DFT results

Compound; Case; Theory; Remark; Result
bare Cu(111) slab; reaction TiI4 → TiI3* + I*, 0.88 nm² slab cell, gas phase at 10 Pa; transition-state theory on rev-vdW-DF2//r2SCAN+rVV10; "this method missed its lab check on sticking probabilities; the product can fall back, so it assumes a further step that takes 1 s"; "lg(r_net / s⁻¹) per site, competing pathways excluded, T = 150 °C 0.8; lg(r_net / s⁻¹) per site, competing pathways excluded, T = 250 °C 0.7; lg(r_net / s⁻¹) per site, competing pathways excluded, T = 350 °C 0.6; lg(r_net / s⁻¹) per site, competing pathways excluded, T = 450 °C 0.6"
bare TiN(100); "reaction Ru(cymene)(chd) → Ru(chd)* + cymene* (Ru(cymene)(chd) = (1,3-cyclohexadiene)(p-cymene)ruthenium) at a full inhibitor layer of acetic acid (bound by AcOH → C2H3O2* + ½ H2; 5.6 per nm²), 1.78 nm² cell, gas at 10 Pa"; transition-state theory on optB88-vdW//r2SCAN+rVV10; "not checked against measurements; a surface atom is drawn up, over an unknown barrier; from a constrained structure, not a true saddle; its electronic state is in doubt; the final products' energy is unknown; the inhibitors move aside, over an unknown barrier; with estimated vibrations"; "lg(r_net / s⁻¹) per site, competing pathways excluded, T = 150 °C -66.1; lg(r_net / s⁻¹) per site, competing pathways excluded, T = 250 °C -53.9; lg(r_net / s⁻¹) per site, competing pathways excluded, T = 350 °C -45.7"
bare Ru(0001) slab; "reaction Ru(EtCp)2 → C14H17Ru* + H* (by C-H scission; Ru(EtCp)2 = bis(ethylcyclopentadienyl)ruthenium) at a full inhibitor layer of 1-octanethiol (bound by OctSH → C8H17S* + ½ H2; 5.7 per nm²), less one molecule per cell,, 1.57 nm² slab cell, gas phase at 10 Pa"; transition-state theory on r2SCAN+rVV10; "not checked against measurements; an unconfirmed saddle; assumes that the H is carried off; the reference layer relaxed to a lower form; with estimated vibrations"; "lg(r_net / s⁻¹) per site, competing pathways excluded, T = 150 °C -12.0; lg(r_net / s⁻¹) per site, competing pathways excluded, T = 250 °C -10.0; lg(r_net / s⁻¹) per site, competing pathways excluded, T = 350 °C -8.6"
bare Co(0001); "reaction [C4H10O3P]* + Ru(tmm)(CO)3 → [C4H10O3P]Ru(tmm)(CO)2* + CO (Ru(tmm)(CO)3 = tricarbonyl(trimethylenemethane)ruthenium) at a full inhibitor layer of butylphosphonic acid (bound by BuPO3H2 → PC4H10O3* + ½ H2; 5.4 per nm²), less one molecule per cell,, 1.47 nm² cell, gas at 10 Pa"; transition-state theory on rev-vdW-DF2//r2SCAN+rVV10; "not checked against measurements; a spectator ligand has slipped on or left its metal; an unconfirmed saddle; other bonds change too; the top may be a constrained point on the way into the layer; with estimated vibrations"; "lg(r_net / s⁻¹) per site, competing pathways excluded, T = 150 °C -37.1; lg(r_net / s⁻¹) per site, competing pathways excluded, T = 250 °C -30.3; lg(r_net / s⁻¹) per site, competing pathways excluded, T = 350 °C -25.6"
amorphous WO3 with 4.1 OH per nm² (a model of tungsten's native oxide), carrying the product of O-H* + RuCp2 → O-Ru(C5H5)* + CpH; reaction Ru(C5H5)* + H2 → RuH(C5H5)* + H* (with that H on an atom that held the fragment), 1.46 nm² cell, gas at 10 Pa; transition-state theory on HSE06-D3(BJ)//r2SCAN+rVV10; "not checked against measurements; one patch of a glass that a learned potential made; the path was followed in a higher electronic state; the precursor's own reaction is doubtful; the product can fall back, so it assumes a further step that takes 1 s"; "lg(r_net / s⁻¹) per site, competing pathways excluded, T = 150 °C -21.5; lg(r_net / s⁻¹) per site, competing pathways excluded, T = 250 °C -19.4; lg(r_net / s⁻¹) per site, competing pathways excluded, T = 350 °C -18.0; lg(r_net / s⁻¹) per site, competing pathways excluded, T = 450 °C -16.9"
a-HfO2 with an OH site density of 6.7 sites/nm²; "reaction O-H* + Hf(NMe2)4 → O-Hf(NMe2)3* + HNMe2 (Hf(NMe2)4 = tetrakis(dimethylamido)hafnium) at a full inhibitor layer of 1-octanethiol (bound by OctSH + OH* → C8H17S* + H2O; 4.2 per nm²), 1.19 nm² slab cell, gas phase at 10 Pa"; transition-state theory on r2SCAN+rVV10; "not checked against measurements; from a constrained structure, not a true saddle; one patch of a glass that a learned potential made; the final products' energy is unknown; with estimated vibrations"; "lg(r_net / s⁻¹) per site, competing pathways excluded, T = 150 °C -56.7; lg(r_net / s⁻¹) per site, competing pathways excluded, T = 250 °C -46.9; lg(r_net / s⁻¹) per site, competing pathways excluded, T = 350 °C -40.2"
a-Si3N4 with an areal density of 4.3 per nm² for NH2 and 4.3 per nm² for NH; reaction N-H* + NiCp2 → N-Ni(C5H5)* + CpH (NiCp2 = bis(cyclopentadienyl)nickel), 1.16 nm² slab cell, gas phase at 10 Pa; transition-state theory on rev-vdW-DF2//r2SCAN+rVV10; "this method missed its lab check on sticking probabilities; a lower path may exist; a spin crossing wasn't calculated; its edge-sharing tetrahedra may be unusually reactive; one patch of a glass that a learned potential made; the slab has a lower form"; "lg(r_net / s⁻¹) per site, competing pathways excluded, T = 150 °C -8.1; lg(r_net / s⁻¹) per site, competing pathways excluded, T = 250 °C -7.0; lg(r_net / s⁻¹) per site, competing pathways excluded, T = 350 °C -6.2; lg(r_net / s⁻¹) per site, competing pathways excluded, T = 450 °C -5.6"
bare W(110) slab; "reaction HfCl4 → HfCl3* + Cl* at a full inhibitor layer of pinacolborane (bound by HBpin → BC6H12O2* + ½ H2; 2.7 per nm²), 1.48 nm² slab cell, gas phase at 10 Pa"; transition-state theory on rev-vdW-DF2//r2SCAN+rVV10; "not checked against measurements; from a constrained structure, not a true saddle; the inhibitors move aside, over an unknown barrier; the product can fall back, so it assumes a further step that takes 1 s; the top may be a constrained point on the way into the layer; with estimated vibrations"; "lg(r_net / s⁻¹) per site, competing pathways excluded, T = 150 °C -11.6; lg(r_net / s⁻¹) per site, competing pathways excluded, T = 250 °C -12.0; lg(r_net / s⁻¹) per site, competing pathways excluded, T = 350 °C -12.3"
(110) face of silicon in which every outermost atom carries one hydrogen atom; "reaction RuCp2 → Ru(C5H5)* + C5H5* (opening one of the surface's Si-Si bonds; RuCp2 = bis(cyclopentadienyl)ruthenium), 1.25 nm² slab cell, gas phase at 10 Pa"; transition-state theory on r2SCAN+rVV10; "this method missed its lab check on sticking probabilities; from a constrained structure, not a true saddle; the product isn't quite the equation's; with estimated vibrations"; "lg(r_net / s⁻¹) per site, competing pathways excluded, T = 150 °C -33.7; lg(r_net / s⁻¹) per site, competing pathways excluded, T = 250 °C -27.0; lg(r_net / s⁻¹) per site, competing pathways excluded, T = 350 °C -22.5; lg(r_net / s⁻¹) per site, competing pathways excluded, T = 450 °C -19.2"
a-SiO2 with an OH site density of 4.1 sites/nm²; "reaction O-H* + Ru(tmm)(CO)3 → O-Ru(CO)3(tmm·H)* (Ru(tmm)(CO)3 = tricarbonyl(trimethylenemethane)ruthenium) at a full inhibitor layer of phenylphosphonic acid (bound by PhPO3H2 + OH* → PC6H6O3* + H2O; 3.4 per nm²), 1.45 nm² slab cell, gas phase at 10 Pa"; transition-state theory on ωB97M-V//r2SCAN+rVV10; "not checked against measurements; a surface atom is drawn up, over an unknown barrier; from a constrained structure, not a true saddle; one patch of a glass that a learned potential made; the final products' energy is unknown; the slab has a lower form; with estimated vibrations"; "lg(r_net / s⁻¹) per site, competing pathways excluded, T = 150 °C -49.5; lg(r_net / s⁻¹) per site, competing pathways excluded, T = 250 °C -40.4; lg(r_net / s⁻¹) per site, competing pathways excluded, T = 350 °C -34.1"
unpassivated a-Al2O3 slab without adsorbates; "reaction [C6H6N]* + HfCl4 → Cl* + [C6H6N]HfCl3 at a full inhibitor layer of aniline (bound by aniline → C6H6N* + H*; 2.7 per nm²), 1.11 nm² slab cell, gas phase at 10 Pa"; transition-state theory on ωB97M-V//r2SCAN+rVV10; "not checked against measurements; from a constrained structure, not a true saddle; one patch of a glass that a learned potential made; the products lie above the transition state; with estimated vibrations"; "lg(r_net / s⁻¹) per site, competing pathways excluded, T = 150 °C -1.4; lg(r_net / s⁻¹) per site, competing pathways excluded, T = 250 °C 1.9; lg(r_net / s⁻¹) per site, competing pathways excluded, T = 350 °C 2.5"
w-CoO(0001) with a bridging OH density of 5.7 × 10¹⁴ cm⁻² (Co native oxide model); "reaction Ru(tmm)(CO)3 → C7H5O3Ru* + H* (by C-H scission, and then H2O leaves to the gas; Ru(tmm)(CO)3 = tricarbonyl(trimethylenemethane)ruthenium) at a full inhibitor layer of aniline (bound by aniline + OH* → C6H6N* + H2O; 3.6 per nm²), less one molecule per cell,, 1.40 nm² slab cell, gas phase at 10 Pa"; transition-state theory on rev-vdW-DF2//r2SCAN+rVV10; "not checked against measurements; an unconfirmed saddle; other bonds change too; this method nearly closes the oxide's gap; with estimated vibrations"; "lg(r_net / s⁻¹) per site, competing pathways excluded, T = 150 °C -9.4; lg(r_net / s⁻¹) per site, competing pathways excluded, T = 250 °C -7.5; lg(r_net / s⁻¹) per site, competing pathways excluded, T = 350 °C -6.4"
molybdenum (110) surface with an ordered (2×1) oxygen adlayer in three-fold hollows at half-monolayer coverage; reaction Hf(NEtMe)4 → Hf(NEtMe)3* + NEtMe* (Hf(NEtMe)4 = tetrakis(ethylmethylamido)hafnium), 1.12 nm² slab cell, gas phase at 10 Pa; transition-state theory on r2SCAN+rVV10; "this method missed its lab check on sticking probabilities; a lower path may exist; crowded by its periodic images; the product can fall back, so it assumes a further step that takes 1 s"; "lg(r_net / s⁻¹) per site, competing pathways excluded, T = 150 °C -1.1; lg(r_net / s⁻¹) per site, competing pathways excluded, T = 250 °C -1.1; lg(r_net / s⁻¹) per site, competing pathways excluded, T = 350 °C -1.0; lg(r_net / s⁻¹) per site, competing pathways excluded, T = 450 °C -1.7"
non-crystalline RuO2 skin on Ru(0001) carrying 3.8 OH groups per nm² (native oxide of ruthenium, modelled); "reaction Ru(tmm)(CO)3 → Ru(tmm)(CO)2* + CO (Ru(tmm)(CO)3 = tricarbonyl(trimethylenemethane)ruthenium) at a full inhibitor layer of pyridine (bound by pyridine → pyridine*; 1.9 per nm²), 1.57 nm² slab cell, gas phase at 10 Pa"; transition-state theory on optB88-vdW//r2SCAN+rVV10; "not checked against measurements; from a constrained structure, not a true saddle; its electronic state is in doubt; one patch of a glass that a learned potential made; the reference layer relaxed to a lower form; the true top may be higher; with estimated vibrations"; "lg(r_net / s⁻¹) per site, competing pathways excluded, T = 150 °C -6.1; lg(r_net / s⁻¹) per site, competing pathways excluded, T = 250 °C -4.9; lg(r_net / s⁻¹) per site, competing pathways excluded, T = 350 °C -4.3"
hydroxylated monoclinic ZrO2(-111), with 4.5 bridging OH per nm², carrying the product of O-H* + Mo(NtBu)2(NMe2)2 → O-Mo(NtBu)2(NMe2)* + HNMe2; reaction Mo(NtBu)2(NMe2)* + H2 → MoH(NtBu)(NHtBu)(NMe2)*, 1.33 nm² cell, gas at 10 Pa; transition-state theory on HSE06-D3(BJ)//r2SCAN+rVV10; "not checked against measurements; the product can fall back, so it assumes a further step that takes 1 s; with estimated vibrations"; "lg(r_net / s⁻¹) per site, competing pathways excluded, T = 150 °C -16.9; lg(r_net / s⁻¹) per site, competing pathways excluded, T = 250 °C -13.8; lg(r_net / s⁻¹) per site, competing pathways excluded, T = 350 °C -13.3; lg(r_net / s⁻¹) per site, competing pathways excluded, T = 450 °C -13.1"
Si0.5Ge0.5(100), with OH on each dimer's Si and H on its Ge, on alternate sides of the row; reaction Ge-H* + Ru(EtCp)2 → Ge-Ru(EtCp)* + EtCpH (Ru(EtCp)2 = bis(ethylcyclopentadienyl)ruthenium), 1.22 nm² cell, gas at 10 Pa; transition-state theory on optB88-vdW//r2SCAN+rVV10; "r2SCAN+rVV10 missed its lab check on sticking probabilities; a lower path may exist; crowded by its periodic images; one random arrangement of the alloy"; "lg(r_net / s⁻¹) per site, competing pathways excluded, T = 150 °C -11.5; lg(r_net / s⁻¹) per site, competing pathways excluded, T = 250 °C -9.3; lg(r_net / s⁻¹) per site, competing pathways excluded, T = 350 °C -7.8; lg(r_net / s⁻¹) per site, competing pathways excluded, T = 450 °C -6.8"
bare cubic TaN(100), distorted; "reaction Ru(acac)3 → C15H20O6Ru* + H* (by C-H scission, on the surface's metal atoms; Ru(acac)3 = tris(acetylacetonato)ruthenium), 1.54 nm² cell, gas at 10 Pa"; transition-state theory on rev-vdW-DF2//r2SCAN+rVV10; "this method missed its lab check on sticking probabilities; a structure isn't fully relaxed; assumes that the H is carried off; crowded by its periodic images; its electronic state is in doubt; the adsorbed molecule has a nearly broken bond; the ideal slab's distortion is peculiar to this cell; with estimated vibrations"; "lg(r_net / s⁻¹) per site, competing pathways excluded, T = 150 °C 4.0; lg(r_net / s⁻¹) per site, competing pathways excluded, T = 250 °C 4.1; lg(r_net / s⁻¹) per site, competing pathways excluded, T = 350 °C 4.0; lg(r_net / s⁻¹) per site, competing pathways excluded, T = 450 °C 4.0"